First-principles data

At the ωB97X-D3(BJ) level, the gas-phase ligand exchange Ir(Me-amd)(CO)2 + AlCl3 → IrCl(CO)2 + Al(Me-amd)Cl2 (Me-amd: N,N'-dimethylacetamidinate) shows a length of the reacting Ir–N bond in the first reactant of 2.08 Å, a Mayer bond order of the reacting Ir-N bond in the first reactant of 1.02, a first reactant's Hirshfeld charge on iridium of 0.06 e, an Al–Cl bond length (reacting bond, second reactant) of 2.07 Å, an Al–Cl Mayer bond order in the second reactant (reacting bond) of 1.27 and a Hirshfeld charge on Al in the second reactant of 0.54 e.

According to RPBE, ScAl3 (Pm-3m, cubic) (L12 structure, P = 8 GPa held constant, [111] uniaxial tension, other stresses relaxed, stress and strain zeroed at the hydrostatic state) has a true stress σ at a tensile strain of 15% of 19.7 GPa, a true stress σ at a tensile strain of 17.5% of 20.6 GPa, a true stress σ at a tensile strain of 20% of 21.2 GPa, a true stress σ at a tensile strain of 22.5% of 21.6 GPa, a true stress σ at a tensile strain of 25% of 21.9 GPa and a true stress σ at a tensile strain of 27.5% of 22.2 GPa.

According to r²SCAN, an O atom (bonded to 3 In; to 4 In without the defect; 3.70 Å from the defect) at interstitial H (charge -1; as a hydroxyl; nearest metals In at 2.5 Å, In at 2.6 Å, In at 2.7 Å, In at 2.9 Å and In at 3.0 Å) in amorphous In2O3 (remark: such values missed their lab check; a learned potential made the glass; it may ionize in a larger cell; metals trap two of the electrons, and in HSE06 such forms are almost never as stable as charge +1; the sign means little, as η is near 1) has a ¹⁷O quadrupole coupling C_Q (eQV_zz/h) of 3.39 MHz and a quadrupolar asymmetry parameter ηQ of 0.91.

According to optB86b-vdW, a bilayer of GaSe-type Ga2SSe (S-Ga-Ga-Se from the bottom) on HfS2 sliding from AbC AbbA to AbC BccB stacking (sites lettered from the bottom, anions in capitals, strained to a common lattice) (remark: not checked against measurements) has a unit cell length a of 3.648 Å, a change in the electrostatic potential step (top vacuum minus bottom vacuum) of -3.2 mV and a magnitude of ΔP_2D/2 on switching (out-of-plane dipole per unit area) of 0.014 pC/m.

At the ωB97M-V/SMD//B3LYP-D4 level, the aqueous cleavage of the Ge-Ge bond of GeH(OH)2-GeH3 (a cluster model of germanium) by water (helped by H3PO4) (3 further explicit waters, etchant at 1 mol/L, direct path with no adduct) (remark: this method missed its lab check) shows a G_rel of the reactant complex (RC) at 25 °C, with the infinitely separated reactants set to zero of 12.3 kJ mol⁻¹, a Gibbs energy change ΔG at 25 °C on going from the separate reactants to the first transition state (in which Ge–O forms, Ge–Ge breaks and H is transferred) of 152.4 kJ mol⁻¹, a ΔG(separated reactants → intermediate) at 25 °C, with the bond cleaved and a new substituent on the central atom of 145.7 kJ mol⁻¹, a Gibbs energy ΔG at 25 °C of transition state 2 (2 hydrogen transfers) referenced to infinitely separated reactants of 146.7 kJ mol⁻¹ and a G(product complex) − G(separated reactants) at 25 °C of 12.4 kJ mol⁻¹.

According to r2SCAN with HSE06 band edges, Fe at the Ta position (Fe_Ta) in ferroelectric TaLiO3 (remark: such peaks were too low in GaN; this method missed its lab check on levels) has an emission peak energy for radiative electron capture in charge state 0 of 2.11 eV.

At the rev-vdW-DF2 level, the reaction Me-amd* → CH3NC(CH3)NCH2* + H* on Ru(10-15) precovered with 17.7 Si per nm² (1.35 nm² cell, Me-amd: N,N'-dimethylacetamidinate) (remark: this method missed its lab check on clean surfaces' barriers; an adsorbed state may be short-lived; the surface itself rearranges; the layer rearranges into a lower form than its reference; the layer is metastable; a lower path, on which other bonds change too, may exist) shows a reverse activation barrier from the separately adsorbed products of 2.12 eV.

At the r2SCAN on HSE06 geometries level, the Ti-H pair (Ti_Mg–H_i) in MgO (Fm-3m, cubic) (charge 0, spin 1/2, about Cs symmetry, nucleus: O with 6 Mg at 2.03 to 2.19 Å and 1 H at 2.04 Å, 3.65 Å from the atom with the most spin) shows a ¹⁷O CQ of 0.84 MHz and a net spin within the atom's Voronoi cell of -0.008 electrons.

At the r2SCAN+rVV10 level, the band of the umbrella of GeH3 bonded to Si (mixed with the umbrella of GeH3 bonded to Ge; one mode per cell) at the reacting site after the step Ge2H6(g) → GeH3* + GeH3* (at two bonded surface atoms (bare Si and bare Ge)) on otherwise H-passivated (110) surface of Si (computational cell 1.3 nm² in area) (remark: the product may have lower forms) shows a ν̃_harm of 792 cm^-1 and a harmonic frequency ω of the deuterated analog (D for H) of 568 cm^-1.

At the r2SCAN+rVV10 level, HfO2 with the monoclinic P21/c structure, Tm acceptors on 6.25% of the cation sublattice, O-site vacancies (1.56%) providing charge compensation (σ = 0, single SQS configuration, Hf30Tm2O63) (remark: not checked against measurements) shows a Hill-averaged bulk modulus of 190 GPa and a G_VRH of 100 GPa.

According to r²SCAN, charge-compensated La/Si co-doped polar orthorhombic HfO2 (Pca2_1) with La on 12.5% and Si on 6.25% of cation sites and vacancies on 3.12% of O sites (σ = 0, single SQS configuration, Hf26La4Si2O62) (remark: not checked against measurements) has an ε∞ (mean) of 4.53.

At the HSE06-D3(BJ)//r2SCAN+rVV10 level, the reaction O-Cu(hfac)* + N2H4 → O-Cu(NHNH2)* + Hhfac (co-reactant's ligand exchange; following O-H* + Cu(hfac)2 → O-Cu(hfac)* + Hhfac; the grafted Cu is bonded to one O of the surface) on SiO2(101) surface (α-cristobalite) bearing 4.9 OH/nm² as single silanols (slab model with a 1.63 nm² lateral cell) (remark: r2SCAN+rVV10 missed its lab check on barriers) shows an Ea from the adsorbed state of 1.87 eV, an ETS − E(separated reactants) of 0.32 eV, a reverse reaction barrier relative to the adsorbed product state of 0.06 eV and an energetic span of the reaction path, desorption included (largest rise from any state to a later one) of 1.92 eV.

According to HSE, Pd on Si's site in 4H-SiC (P63mc) (4H polytype, charge +1, spin 1/2, on the hexagonal site of Si, about C3v symmetry, nucleus: C with 4 Si at 1.88 to 1.89 Å, 2.95 Å from the atom with the most spin, mean of 3 alike) has an isotropic ¹³C hyperfine coupling constant of 10.0 MHz, a dipolar part of the ¹³C hyperfine interaction, (A∥ − A_iso)/2 of 2.61 MHz, a net spin within the atom's Voronoi cell of 0.024 electrons, a s-orbital spin population in the atom's PAW sphere of 0.002 electrons and a site-projected net spin of p character (PAW sphere) of 0.013 electrons.

According to HSE06 ΔSCF on r2SCAN geometries, an O atom (of a hydroxyl; neighbours Ga at 1.87 Å (which has 4 O), Ga at 1.91 Å (4 O); H at 0.988 Å; 0.99 Å from the defect) at two interstitial H from a split H2 (charge 0; as one H on metal and a hydroxyl; the metals nearest to either H are Ga at 1.6 Å, Ga at 2.4 Å, Ga at 2.5 Å, Zn at 2.8 Å and Ga at 3.0 Å) in amorphous Ga-Zn mixed oxide with a molar Ga-to-Zn ratio of 5:1 (remark: a learned potential made the glass) has an oxygen 1s core-level binding energy minus its mean value in the film without defects of 1.81 eV.

At the RPBE on r2SCAN+rVV10 geometries level, a shorted capacitor of polar (Pca21) Hf0.5Zr0.5O2 (001) between W(110) electrodes (8 cation planes thick, ordered alloy, bcc W strained to fit the film, single domain, polarization counted from cubic fluorite, with Ge in place of all the outermost cations at its top interface, polarized away from the top interface) (remark: not checked against measurements; an interface reacted) shows an electric field across the film thickness (negative when opposing the polarisation) of -3.5 MV/cm.

According to HSE06 on r2SCAN geometries, an O atom (bonded to 1 Ga and 3 Zn; 2.95 Å from the defect) at interstitial H (charge +1; as a hydroxyl; nearest metals Zn at 2.3 Å, Zn at 2.3 Å, Zn at 2.5 Å, Zn at 2.6 Å and Zn at 2.6 Å) in amorphous Ga-Zn mixed oxide with a molar Ga-to-Zn ratio of 1:5 (remark: such values missed their lab check; a learned potential made the glass) has a ¹⁷O quadrupole coupling C_Q (eQV_zz/h) of 4.13 MHz.